Simulation summary

Formula; Symmetry; Case; Method; Mean lattice thermal conductivity in r2SCAN at 600 K [W/(m K)]; Lattice thermal conductivity in its worst direction at 600 K by the Boltzmann equation in r2SCAN [W/(m K)]; Ratio of the best direction's lattice thermal conductivity to the worst's at 600 K by the Boltzmann equation in r2SCAN; Mean width of the phonons, as a share of their frequency, at 600 K by the Boltzmann equation in r2SCAN [%]; Share of the lattice thermal conductivity that is tunnelling between modes at 600 K by the Boltzmann equation in r2SCAN [%]
magnesium hafnate (MgHfO₃); R3̄, rhombohedral; temperature: 600; Boltzmann equation in r2SCAN; 4.37; 4.36; 1.00; 4.10; 12.00